Relaxed structures from a DFT study of Ru on In's site in InAlP2 (P-4m2)

They can include metastable forms and reference structures, such as a clean host or a free molecule. Learned potentials proposed many of the starting structures, and made any amorphous part.

A periodic cell (Al12In11P24Ru, charge -3, net moment 2 μB), relaxed in DD-RSH-CAM with forces of up to 0.14 eV/Å left:
48
Lattice="-4.0164 -8.0328 -5.6938 4.0164 -8.0328 5.6938 -8.0328 4.0164 5.6938" pbc="T T T"
Al -2.075 -10.042 -2.863
Al -5.938 -6.024 -2.884
Al -2.07 -6.008 -2.869
P -1.979 -12.076 -1.573
P -2.008 -8.024 -1.553
P -1.983 -3.986 -1.559
P -6.026 -8.027 -1.549
P -6.025 -4.015 -1.55
In -8.146 -4.008 -0.088
In -4.014 -8.049 0.003
In -0.013 -8.034 0.016
Ru -12.041 -4.016 0.004
In -3.999 -3.989 -0.011
In -0.006 -12.16 0.063
In -0.01 -3.896 0.071
P 0.017 -14.241 1.481
P 0.008 -10.054 1.548
P -8.069 -5.998 1.538
P 0 -6.01 1.546
P -8.06 -2.027 1.544
P 0.011 -1.812 1.49
P -4.01 -10.065 1.556
P -4.027 -6.018 1.551
P -3.999 -1.985 1.563
Al -1.992 -10.043 2.848
Al -6.06 -6.037 2.833
Al -2.002 -6.044 2.846
Al -6.038 -1.988 2.825
Al -1.932 -1.994 2.813
Al -6.044 -10.119 2.868
Al 2.018 -9.968 2.885
Al 2.009 -6.103 2.885
P -6.058 -8.056 4.119
P -6.038 -4.013 4.123
P -1.99 -4.025 4.127
P -6.058 0.02 4.129
P -6.22 -12.06 4.191
P -1.997 -8.04 4.159
P 2.206 -8.034 4.216
In 0.123 -8.027 5.636
In -4.037 -8.044 5.68
In 0.039 -4.051 5.688
In -4.009 -4.022 5.678
In -4.037 0.011 5.683
P -4.02 -6.029 7.231
P -4.03 -2.01 7.229
P 0.031 -6.049 7.258
Al -2.004 -5.965 8.551

A periodic cell (Al12In11P24Ru, charge -1), relaxed in DD-RSH-CAM:
48
Lattice="-4.0164 -8.0328 -5.6938 4.0164 -8.0328 5.6938 -8.0328 4.0164 5.6938" pbc="T T T"
P -3.987 -6.258 -4.174
Al -5.98 -6.051 -2.852
Al -2.041 -10.01 -2.838
Al -2.029 -6.038 -2.823
P -1.987 -12.064 -1.575
P -2.009 -3.997 -1.556
P -6.029 -8.028 -1.521
P -2 -8.03 -1.505
P -6.067 -4.036 -1.546
In -8.183 -4.015 -0.058
In 0.006 -12.189 0.033
In -3.979 -12.072 0.001
In -4.02 -8.051 0.04
In 0.014 -8.035 0.037
In -4.029 -4.003 -0.003
In -0.011 -3.866 0.039
P 0.01 -10.097 1.544
P -8.064 -6 1.547
P 0.029 -5.973 1.543
P -8.058 -2.024 1.542
P 0.027 -1.734 1.48
P -4.025 -10.078 1.587
P -4.015 -6.017 1.568
P -3.999 -1.992 1.559
Al -6.048 -6.032 2.84
Al -1.979 -6.026 2.842
Al -6.038 -1.993 2.825
Al -1.953 -1.96 2.824
Al -6.074 -10.104 2.864
Al -1.991 -10.061 2.852
P -6.039 -8.059 4.119
P -1.943 -8.04 4.14
P -6.04 -4.011 4.121
P -1.963 -3.999 4.108
P -6.065 0.022 4.119
P -6.307 -12.072 4.216
P 2.228 -8.052 4.161
In -3.999 -4.011 5.643
In -4 -8.062 5.654
In 0.142 -8.03 5.659
Ru 3.959 -8 5.701
In -4.056 0.027 5.679
P -4.014 -6.035 7.18
P -4.019 -2.003 7.199
P 0.014 -6.039 7.263
Al -5.99 -6.008 8.525
Al -2.043 -5.987 8.528
Al -5.988 -2.046 8.541

A periodic cell (Al12In11P24Ru, charge -1), relaxed in DD-RSH-CAM:
48
Lattice="-4.0164 -8.0328 -5.6938 4.0164 -8.0328 5.6938 -8.0328 4.0164 5.6938" pbc="T T T"
Al -2.037 -10.012 -2.859
Al -6 -6.045 -2.849
Al -2.038 -6.041 -2.85
P -1.994 -12.055 -1.581
P -6.05 -4.026 -1.553
P -2.015 -4.006 -1.568
P -6.034 -8.03 -1.525
P -2.001 -8.031 -1.525
In -8.139 -4.018 -0.051
Ru -0.002 -16.04 0.016
In 0.002 -12.166 0.026
In -3.986 -12.067 -0.004
In -4.018 -8.046 0.027
In 0.009 -8.033 0.025
In -4.026 -4.005 -0.003
In -0.01 -3.888 0.024
P -0.006 -14.274 1.513
P 0.013 -10.082 1.549
P -8.05 -6.007 1.548
P 0.023 -5.98 1.543
P -8.051 -2.023 1.544
P 0.007 -1.759 1.477
P -4.018 -10.068 1.571
P -4.016 -6.019 1.562
P -4.011 -1.995 1.556
Al -1.995 -10.053 2.848
Al -6.04 -6.036 2.842
Al -1.986 -6.025 2.839
Al -6.037 -2.001 2.832
Al -1.971 -1.966 2.824
Al -6.051 -10.097 2.862
P -6.035 -8.058 4.125
P -1.97 -8.035 4.136
P -6.034 -4.018 4.125
P -1.973 -4.002 4.11
P -6.051 0.014 4.122
P -6.221 -12.075 4.196
P 2.188 -8.04 4.204
In -4.008 -8.051 5.67
In 0.099 -8.032 5.66
In -4 -4.011 5.657
In -4.049 0.013 5.692
P -4.016 -6.027 7.205
P 0.009 -6.036 7.25
P -4.019 -2.012 7.222
Al -6 -5.99 8.549
Al -2.025 -5.996 8.532
Al -6.002 -2.051 8.555

A periodic cell (Al12In11P24Ru, charge -2, net moment 1 μB), relaxed in DD-RSH-CAM with forces of up to 0.13 eV/Å left:
48
Lattice="-4.0164 -8.0328 -5.6938 4.0164 -8.0328 5.6938 -8.0328 4.0164 5.6938" pbc="T T T"
P -3.974 -6.273 -4.194
Al -2.07 -10.024 -2.863
Al -5.953 -6.063 -2.878
Al -2.038 -6.031 -2.852
P -1.982 -12.075 -1.582
P -6.024 -4.043 -1.563
P -1.991 -4 -1.559
P -6.036 -8.042 -1.529
P -1.995 -8.032 -1.534
In -8.133 -4.009 -0.08
In 0.001 -12.21 0.04
In -4.012 -8.052 0.013
In 0 -8.045 0.032
In -4.008 -4.002 -0.009
In -0.015 -3.867 0.061
P 0.008 -10.106 1.525
P -8.067 -5.992 1.547
P 0.016 -5.994 1.541
P -8.046 -2.025 1.544
P -0.003 -1.749 1.478
P -4.012 -10.076 1.558
P -4.019 -6.024 1.557
P -4.005 -1.997 1.565
Al -1.987 -10.068 2.838
Al -6.053 -6.033 2.839
Al -1.989 -6.045 2.845
Al -6.037 -1.985 2.834
Al -1.948 -1.991 2.819
Al -6.039 -10.119 2.869
Al 2.013 -10.004 2.861
Al 2.021 -6.099 2.875
P -6.045 -8.059 4.116
P -1.984 -8.055 4.141
P -6.038 -4.011 4.129
P -1.981 -4.022 4.123
P -6.06 0.03 4.134
P -6.222 -12.048 4.225
P 2.163 -8.064 4.192
In 0.109 -8.041 5.649
In -4.02 -8.048 5.672
Ru 3.973 -8.017 5.691
In 0.043 -4.057 5.688
In -4.004 -4.02 5.672
In -4.05 0.019 5.697
P -4.019 -6.032 7.223
P -4.022 -2.012 7.229
P 0.02 -6.053 7.258
Al -2.017 -5.957 8.556

A periodic cell (Al12In11P24Ru, charge -2, net moment 3 μB), relaxed in DD-RSH-CAM:
48
Lattice="-4.0164 -8.0328 -5.6938 4.0164 -8.0328 5.6938 -8.0328 4.0164 5.6938" pbc="T T T"
Al -2.065 -10.056 -2.883
Al -5.968 -6.025 -2.893
Al -2.064 -6.014 -2.878
P -1.989 -12.063 -1.569
P -6.021 -8.037 -1.569
P -2.008 -8.038 -1.574
P -6.029 -4.024 -1.559
P -1.995 -4.004 -1.562
In -8.111 -4.015 -0.06
In -0.005 -12.14 0.047
In -4.012 -8.046 -0.01
In -0.017 -8.035 0.007
Ru -12.035 -4.025 0.012
In -4.008 -4.006 -0.013
In -0.009 -3.94 0.049
P 0.003 -14.196 1.484
P 0.004 -10.058 1.543
P -8.05 -6.015 1.541
P -0.002 -1.881 1.485
P -4.016 -10.055 1.551
P -4.019 -6.027 1.55
P 0.01 -6.016 1.553
P -8.046 -2.026 1.551
P -4.016 -2.003 1.554
Al -1.997 -10.047 2.844
Al -6.042 -6.041 2.838
Al -1.996 -6.04 2.846
Al -6.033 -2.003 2.841
Al -1.956 -2.014 2.806
Al -6.027 -10.106 2.88
Al 2.005 -9.989 2.881
Al 2.011 -6.088 2.889
P -6.041 -8.05 4.132
P -6.031 -4.026 4.134
P -1.999 -4.024 4.134
P -6.043 0.007 4.135
P -6.162 -12.061 4.196
P -1.997 -8.041 4.151
P 2.161 -8.04 4.208
In 0.097 -8.036 5.647
In -4.025 -8.044 5.692
In -4.009 -4.025 5.698
In 0.028 -4.046 5.692
In -4.02 -0.003 5.683
P -4.018 -6.036 7.247
P -4.017 -2.01 7.246
P 0.004 -6.05 7.252
Al -2.004 -5.98 8.565
